compound & symmetry & case & functional & result \\
\hline
orthorhombic CaTi$_2$O$_5$ & Pmmn & Bi$_\text{Ti}$ center & r2SCAN, against HSE06's band edges & donor CTL below the CB minimum 2.67 eV; acceptor charge transition level referenced to the VBM 2.57 eV; distance of the deepest charge transition level from the closer band edge 2.26 eV \\
monoclinic K$_4$BaNb$_5$O$_{15}$ & C2/m & - & DFT-r2SCAN & volume per atom 13.0 A^3/atom \\
monoclinic Cu$_4$MnTe$_4$ & C2/m & - & DFT-r2SCAN & calculated band gap 0.00 eV \\
tetragonal In$_2$SbAs & P$\bar{4}$m2 & - & r2SCAN+rVV10 & magnetic moment 0.00 Bohr magnetons per atom \\